Calculated properties

MgO (Fm-3m), B on Mg's site, net spin 0 μB at charge +1 and 1 μB at charge 0 by DD-r2SCAN + one-dimensional multiphonon theory with HSE06 coupling (remark: from an extrapolated curve; near or past the s-wave limit, so it only shows fast capture; such values missed their lab check badly, and real capture can be far faster) → direct multiphonon-emission cross section for conduction-band electron capture at 300 K, q = +1 2e-12 cm²
monoclinic HfO2 (P21/c, No. 14), complex of the hydrogen interstitial and tin on the hafnium site (H_{i}–Sn_{Hf}), total magnetic moment 0 μB for q = -1 and 1 μB for q = -2, metastable configuration at q = -1 by HSE06 + one-dimensional multiphonon theory (remark: one charge is never the lowest (negative U); the pair isn't bound at some charges; from an extrapolated curve; such values missed their lab check badly, and real capture can be far faster) → direct multiphonon-emission cross section for conduction-band electron capture at 300 K, q = -1 1.4e-16 cm², direct multiphonon-emission cross section for conduction-band electron capture at 150 K, q = -1 3.2e-17 cm², direct multiphonon-emission cross section for conduction-band electron capture at 450 K, q = -1 2.7e-16 cm², direct multiphonon rate coefficient for electron capture at T = 300 K into the defect with initial charge q = -1 1.3e-09 cm³/s, thermal activation energy of σ_n near 300 K, electron capture at q = -1 0.05 eV
beta-Ga2O3 (C2/m), Co on Ga's site, on the Ga site with 6 O neighbours at a mean 2.00 Å, net spin 1 μB at charge +1 and 0 μB at charge 0 by DD-r2SCAN + one-dimensional multiphonon theory with HSE06 coupling (remark: the spin is unsure; a lower electronic state was found; the host also self-traps holes; such values missed their lab check badly, and real capture can be far faster) → σ_p(T = 300 K) for direct multiphonon capture of a hole at a defect of charge 0 6e-18 cm²
rutile TiO2, cobalt on the titanium site (Co_{Ti}), μ_tot(q = -1) = 4 μB, μ_tot(q = -2) = 3 μB by DD-r2SCAN + one-dimensional multiphonon theory with HSE06 coupling (remark: the spin is unsure; depends on the cell's size; the host also self-traps holes; other routes probably dominate; depends on where the coupling is taken; such values missed their lab check badly, and real capture can be far faster) → σ_p(T = 300 K) for direct multiphonon capture of a hole at a defect of charge -2 1.3e-19 cm²
sapphire (Al2O3), tellurium on the oxygen site (Te_{O}), μ_tot(q = +1) = 1 μB, μ_tot(q = 0) = 0 μB by r2SCAN + one-dimensional multiphonon theory with HSE06 coupling (remark: such values missed their lab check badly, and real capture can be far faster) → σ_p(T = 300 K) for direct multiphonon capture of a hole at a defect of charge 0 2.8e-22 cm²
GaN, complex of a nitrogen vacancy and magnesium on the gallium site (V_{N}–Mg_{Ga}), μ_tot(q = +1) = 1 μB, μ_tot(q = 0) = 0 μB by HSE06 + one-dimensional multiphonon theory (remark: one charge is never the lowest (negative U); such values missed their lab check badly, and real capture can be far faster) → σ_p(T = 300 K) for direct multiphonon capture of a hole at a defect of charge 0 4.5e-15 cm², σ_p(T = 150 K) for direct multiphonon capture of a hole at a defect of charge 0 7.7e-15 cm², σ_p(T = 450 K) for direct multiphonon capture of a hole at a defect of charge 0 3.2e-15 cm², C_p (300 K, direct multiphonon capture, defect charge q = 0 before capture) 4.5e-08 cm³/s, E_a of the hole-capture cross-section σ_p(T) around 300 K (initial charge state q = 0) -0.02 eV
ZnO, complex of the hydrogen interstitial and indium on the zinc site (H_{i}–In_{Zn}), total magnetic moment 1 μB for q = +1 and 0 μB for q = 0, metastable configuration at q = +1 by HISS + one-dimensional multiphonon theory with HSE06 coupling (remark: one charge is never the lowest (negative U); the pair isn't bound at some charges; near or past the s-wave limit, so it only shows fast capture; such values missed their lab check badly, and real capture can be far faster) → direct multiphonon-emission cross section for conduction-band electron capture at 300 K, q = +1 7.9e-13 cm²
β-Si3N4, complex of titanium on the silicon site and carbon on the silicon site (Ti_{Si}–C_{Si}), total magnetic moment 0 μB for q = 0 and 1 μB for q = -1, metastable configuration at q = -1 by HSE06 + one-dimensional multiphonon theory (remark: such values missed their lab check badly, and real capture can be far faster) → direct multiphonon-emission cross section for conduction-band electron capture at 300 K, q = 0 3.5e-19 cm², direct multiphonon-emission cross section for conduction-band electron capture at 150 K, q = 0 2.9e-19 cm², direct multiphonon-emission cross section for conduction-band electron capture at 450 K, q = 0 6.7e-19 cm², direct multiphonon rate coefficient for electron capture at T = 300 K into the defect with initial charge q = 0 4.8e-12 cm³/s, thermal activation energy of σ_n near 300 K, electron capture at q = 0 0.03 eV
InP, nickel on the indium site (Ni_{In}), μ_tot(q = 0) = 3 μB, μ_tot(q = -1) = 2 μB by HSE06 + one-dimensional multiphonon theory (remark: a real capture probably passes through an excited state; from an extrapolated curve; other routes probably dominate; such values missed their lab check badly, and real capture can be far faster) → σ_p(T = 300 K) for direct multiphonon capture of a hole at a defect of charge -1 9.3e-15 cm², σ_p(T = 150 K) for direct multiphonon capture of a hole at a defect of charge -1 2.2e-14 cm², σ_p(T = 450 K) for direct multiphonon capture of a hole at a defect of charge -1 5.4e-15 cm², C_p (300 K, direct multiphonon capture, defect charge q = -1 before capture) 1.3e-07 cm³/s, E_a of the hole-capture cross-section σ_p(T) around 300 K (initial charge state q = -1) -0.03 eV
zinc-blende AlAs (F-43m), vacancy of As, net spin 0 μB at charge +3 and 1 μB at charge +2 by HSE06 + one-dimensional multiphonon theory (remark: one charge is never the lowest (negative U); other routes probably dominate; such values missed their lab check badly, and real capture can be far faster) → σ_p(T = 300 K) for direct multiphonon capture of a hole at a defect of charge +2 7.5e-22 cm², σ_p(T = 150 K) for direct multiphonon capture of a hole at a defect of charge +2 1e-22 cm², σ_p(T = 450 K) for direct multiphonon capture of a hole at a defect of charge +2 1.7e-21 cm², C_p (300 K, direct multiphonon capture, defect charge q = +2 before capture) 9e-15 cm³/s, E_a of the hole-capture cross-section σ_p(T) around 300 K (initial charge state q = +2) 0.06 eV
monoclinic ZrO2, strontium on the zirconium site (Sr_{Zr}), total magnetic moment 0 μB for q = 0 and 1 μB for q = -1, metastable configuration at q = 0 by HISS + one-dimensional multiphonon theory with HSE06 coupling (remark: one charge is never the lowest (negative U); the carrier changes its orbital on the way; the host also self-traps holes; other routes probably dominate; such values missed their lab check badly, and real capture can be far faster) → σ_p(T = 300 K) for direct multiphonon capture of a hole at a defect of charge -1 1.9e-17 cm²
sinoite (Si2N2O), vanadium on the silicon site, μ_tot(q = +1) = 0 μB, μ_tot(q = 0) = 1 μB by HISS + one-dimensional multiphonon theory with HSE06 coupling (remark: depends on where the coupling is taken; such values missed their lab check badly, and real capture can be far faster) → σ_p(T = 300 K) for direct multiphonon capture of a hole at a defect of charge 0 1.6e-19 cm²
rutile SnO2 (P42/mnm, No. 136), manganese on the tin site (Mn_{Sn}), μ_tot(q = +1) = 4 μB, μ_tot(q = 0) = 3 μB by HISS + one-dimensional multiphonon theory with HSE06 coupling (remark: near or past the s-wave limit, so it only shows fast capture; such values missed their lab check badly, and real capture can be far faster) → σ_p(T = 300 K) for direct multiphonon capture of a hole at a defect of charge 0 5.8e-14 cm²
bixbyite Y2O3, nitrogen on the oxygen site (N_{O}), μ_tot(q = +3) = 2 μB, μ_tot(q = +2) = 1 μB by r2SCAN + one-dimensional multiphonon theory with HSE06 coupling (remark: it has rearranged away from the named sites; one charge is never the lowest (negative U); the host also self-traps holes; the repulsion is overstated; such values missed their lab check badly, and real capture can be far faster) → σ_p(T = 300 K) for direct multiphonon capture of a hole at a defect of charge +2 7.6e-24 cm²
3C-SiC, native carbon interstitial (C_{i}), μ_tot(q = +1) = 1 μB, μ_tot(q = 0) = 2 μB by DD-r2SCAN + one-dimensional multiphonon theory with HSE06 coupling (remark: a lower electronic state was found; the spin is unsure; from an extrapolated curve; other routes probably dominate; such values missed their lab check badly, and real capture can be far faster) → σ_p(T = 300 K) for direct multiphonon capture of a hole at a defect of charge 0 2.3e-20 cm²
cubic In2O3, complex of an indium vacancy and titanium on the indium site (V_{In}–Ti_{In}), 6-fold O-coordinated In site (mean distance 2.18 Å) and 6-fold O-coordinated In site (mean distance 2.19 Å), total magnetic moment 1 μB for q = +1 and 0 μB for q = 0 by HISS + one-dimensional multiphonon theory with HSE06 coupling (remark: one charge is never the lowest (negative U); the host also self-traps holes; such values missed their lab check badly, and real capture can be far faster) → σ_p(T = 300 K) for direct multiphonon capture of a hole at a defect of charge 0 1.8e-16 cm²